Computed values

[HSE06] orthorhombic SnPbCd₂Cs₄ in Amm2: calculated smallest direct gap = 0.62 eV, calculated band gap in the presence of spin-orbit coupling = 0.62 eV, calculated direct gap Eg,dir with spin-orbit coupling included = 0.62 eV
[HSE06] orthorhombic BeHgTe₂ in Pmc2₁: calculated smallest direct gap = 1.50 eV, calculated band gap in the presence of spin-orbit coupling = 1.16 eV, calculated direct gap Eg,dir with spin-orbit coupling included = 1.28 eV
[HSE06] tetragonal AuFrCl₃ in I4/mmm: calculated smallest direct gap = 1.13 eV, calculated band gap in the presence of spin-orbit coupling = 1.07 eV, calculated direct gap Eg,dir with spin-orbit coupling included = 1.10 eV
[r2SCAN] monoclinic MnAg₄Ge₂S₇ in Cc: calculated smallest direct gap = 1.41 eV
[HSE06] orthorhombic MoTh₃N₆ in Cmc2₁: calculated smallest direct gap = 3.27 eV, calculated band gap in the presence of spin-orbit coupling = 3.04 eV, calculated direct gap Eg,dir with spin-orbit coupling included = 3.23 eV
[HSE06] CrVMo2O6 in R3: calculated smallest direct gap = 2.05 eV
[r2SCAN+rVV10] monoclinic C₁₂H₁₄N₂O₄S in Pc: calculated smallest direct gap = 3.20 eV
[HSE06] tetragonal mercury sulfide (HgS) in P4₂/mnm: calculated smallest direct gap = 0.55 eV, calculated band gap in the presence of spin-orbit coupling = 0.54 eV, calculated direct gap Eg,dir with spin-orbit coupling included = 0.54 eV [expt.: HgS (hexagonal, P3121): band gap = 2.0 eV (300 K); HgS (α (cinnabar, hexagonal), P3121): band gap = 2.0 eV]
[HSE06] Ra4CaCu2O6(CO3) in Amm2 (remark: Its Cu is formally divalent, but has no moment here. Opposed spins weren't tried, and may lie lower and have a far wider gap, so this state and its values may be false): calculated smallest direct gap = 2.22 eV, calculated band gap in the presence of spin-orbit coupling = 1.91 eV, calculated direct gap Eg,dir with spin-orbit coupling included = 2.19 eV
[HSE06] triclinic PbLiP₃O₉ in P-1: calculated smallest direct gap = 6.35 eV, calculated band gap in the presence of spin-orbit coupling = 5.63 eV, calculated direct gap Eg,dir with spin-orbit coupling included = 5.77 eV
[HSE06] pyrochlore samarium dititanate (remark: 4f levels left out): calculated smallest direct gap = 4.48 eV [expt.: optical gap = 3.8 eV (pyrochlore, powder, 298 K, direct, UV-visible absorption Tauc plot)]
[HSE06] orthorhombic AlCuNa₂P₂ in Ibam: calculated smallest direct gap = 2.14 eV, calculated band gap in the presence of spin-orbit coupling = 1.97 eV
[HSE06] rhombohedral CdFr₄As₂ in R-3m: calculated smallest direct gap = 1.12 eV, calculated band gap in the presence of spin-orbit coupling = 0.75 eV, calculated direct gap Eg,dir with spin-orbit coupling included = 0.98 eV
[HSE06] Sr2CoCuP2 in P-6m2: calculated smallest direct gap = 0.11 eV
[HSE06] NdPmO2Se in P3m1 (remark: 4f levels left out): calculated smallest direct gap = 3.60 eV
[HSE06] SrNpIrO6 in P-31c: calculated smallest direct gap = 1.67 eV
[HSE06] NaFe(SO4)F·2H2O in P21/m: calculated smallest direct gap = 4.30 eV
[HSE06] rhombohedral PaCe₃K₃Se₈ in R-3m: calculated smallest direct gap = 1.97 eV
[HSE06] CsNiHfS3 in Cmcm: calculated smallest direct gap = 1.14 eV
[r2SCAN+rVV10] tetragonal SrTl₂Cl₄ in P4₁22: calculated smallest direct gap = 3.97 eV, calculated band gap in the presence of spin-orbit coupling = 3.63 eV
[HSE06] RbCe2SbS8 in Cm: calculated smallest direct gap = 1.90 eV, calculated band gap in the presence of spin-orbit coupling = 1.74 eV, calculated direct gap Eg,dir with spin-orbit coupling included = 1.74 eV
[HSE06] RbKCdSn in Amm2: calculated smallest direct gap = 0.69 eV, calculated band gap in the presence of spin-orbit coupling = 0.38 eV, calculated direct gap Eg,dir with spin-orbit coupling included = 0.70 eV
[HSE06] Rb2NaGaCl6 in P-3m1: calculated smallest direct gap = 4.73 eV, calculated band gap in the presence of spin-orbit coupling = 4.73 eV
[HSE06] trigonal C₆H₁₈ClN₃O₇S in P31c: calculated smallest direct gap = 6.76 eV, calculated band gap in the presence of spin-orbit coupling = 6.70 eV